Computed values

At the r2SCAN+rVV10 level, a surface Co atom (bonded to 9 Co, and to S of the adsorbate; 0.1 Å above the adsorbate-free surface's top heavy atom; one of 2 alike) beside reacted BuSH (split into C4H9S (on Co) and H (on Co)) on clean Co(0001) surface (surface coverage 1.19 nm⁻²) (remark: other products may be lower) shows a shortest Co–Co bond length of 2.41 Å, a longest Co–Co bond length of 2.62 Å and a substrate–adsorbate bond distance d(Co–S) of 2.25 Å.